Q: What does vdW-DF-cx give for intermetallic Ir2CuZn5 (I4/mmm) (fixed Ni2CuZn5 cell)?
A: The density of states N(E) averaged over approximately EF ± 0.2 eV is 0.375 states/eV per atom.

Task: estimate the LDA result for intermetallic Nb2MoCo (P4/mmm) (uniaxial strain ∥ [001]: +3.6%).
Answer: density of states N(E) averaged over approximately EF ± 0.2 eV 1.044 states/eV per atom, average band velocity magnitude at EF 2.870 10⁵ m/s and highest spin magnetic moment among all atomic sites 0.000 Bohr magnetons

Q: What does rVV10 give for ZrTaSnS6 (zirconium tantalum tin sulfide) (P3m1) (fixed ZrTaSnSe6 cell)?
A: The density of states N(E) averaged over approximately EF ± 0.2 eV is 0.363 states/eV per atom.

Task: estimate the HSE06 result for palladium ditelluride (PdTe2) (P-3m1).
Answer: density of states N(E) averaged over approximately EF ± 0.2 eV 0.390 states/eV per atom and average band velocity magnitude at EF 7.155 10⁵ m/s

Task: estimate the HSE06 result for intermetallic CuAl (P6/mmm) (fixed NiAl cell).
Answer: density of states N(E) averaged over approximately EF ± 0.2 eV 0.241 states/eV per atom

Q: What does PBEsol give for Y2ScZn3 (P4/mmm)?
A: The density of states N(E) averaged over approximately EF ± 0.2 eV is 1.106 states/eV per atom, the G_Hill is 36.98 GPa, the VRH-averaged elastic modulus E is 94.64 GPa, the C11 is 98.89 GPa, the C12 is 56.60 GPa and the C13 is 56.81 GPa.

In experiments on unstrained MnCo2Si (L21, Fm-3m), the ordered moment is 3.6 μB (for Mn).
Task: estimate the LAK result for Heusler MnCo2Si (Fm-3m) (+1% biaxial strain in the (001) plane).
Answer: density of states N(E) averaged over approximately EF ± 0.2 eV 0.277 states/eV per atom, average band velocity magnitude at EF 5.872 10⁵ m/s, spin polarization around the Fermi energy 85.60 % and highest spin magnetic moment among all atomic sites 3.220 Bohr magnetons

Q: What does r²SCAN give for Nb3In (P4/mmm) (remark: doubtful)?
A: The density of states N(E) averaged over approximately EF ± 0.2 eV is 0.605 states/eV per atom and the average band velocity magnitude at EF is 3.111 10⁵ m/s.

Q: What does HSE12s give for intermetallic HfCuAg (I4mm) (fixed HfAuAg cell)?
A: The density of states N(E) averaged over approximately EF ± 0.2 eV is 0.411 states/eV per atom and the average band velocity magnitude at EF is 2.067 10⁵ m/s.

Task: estimate the OFR2 result for CuAuTe2 (P3m1).
Answer: density of states N(E) averaged over approximately EF ± 0.2 eV 0.678 states/eV per atom and average band velocity magnitude at EF 5.479 10⁵ m/s

Q: What does PBEsol give for intermetallic Ta2Au (I4/mcm) (fixed Zr2Au cell)?
A: The density of states N(E) averaged over approximately EF ± 0.2 eV is 0.974 states/eV per atom, the unscreened plasma energy averaged over polarisation directions is 3.306 eV, the ħω_p,ab is 2.780 eV, the ωp ∥ c is 4.164 eV, the orientation-averaged ρλ product is 16.42 10⁻¹⁶ Ω m² and the resistivity–mean free path product in the basal plane is 21.55 10⁻¹⁶ Ω m².

Task: estimate the HSE12 result for YNiGa2 (R-3m).
Answer: density of states N(E) averaged over approximately EF ± 0.2 eV 0.355 states/eV per atom and average band velocity magnitude at EF 6.429 10⁵ m/s